Calculated properties

formula  space group  functional  energy of formation [eV per atom]
antifluorite Be2Si  -  r2SCAN  0.25
cubic NaB12  Fm-3m  r2SCAN  0.09
orthorhombic La2HfO5  Pnma  r2SCAN  -3.77
monoclinic Pt3In2Sb  C2/c  r2SCAN+rVV10  -0.58
tetragonal LiTiO2  P-4m2  r2SCAN  -2.84
tetragonal BiZr2O2  I4/mmm  r2SCAN  -2.37
HfSnS3  Pnma  r2SCAN+rVV10  -1.30
Ti3Si2N6  P-3m1  r2SCAN  -1.53
tetragonal BeGaBSe4  I-4  r2SCAN+rVV10  -0.57
tetragonal PdV4O9  P4/n  r2SCAN+U  -1.99
cubic Ni3Ga3Si4  Im-3m  r2SCAN  -0.26
rhombohedral BaSr3Zn4Sn19  R3c  r2SCAN+rVV10  -0.25
rhombohedral ZrTiCN  R3m  r2SCAN  -1.45
monoclinic Sr6La2Al4O15  Cc  HSE06  -3.11
monoclinic Se2S  P21/c  r2SCAN  0.04
orthorhombic ScCo2B2  Imm2  r2SCAN  -0.37
monoclinic MgSn(PO4)2  C2/m  r2SCAN  -2.42
monoclinic RhGa6  C2/c  r2SCAN  -0.23
monoclinic Sc4MgO  C2/c  r2SCAN  -1.04
orthorhombic LiGe  Cmcm  rev-vdW-DF2  -0.27
rhombohedral YGeTe3  R-3  r2SCAN  -0.89
hexagonal Zr5Al3C  P63/mcm  r2SCAN  -0.57
monoclinic Ti2Sn8O5  P21  r2SCAN  -1.43
tetragonal Zr2MoN2  I4/mmm  PBEsol  -1.37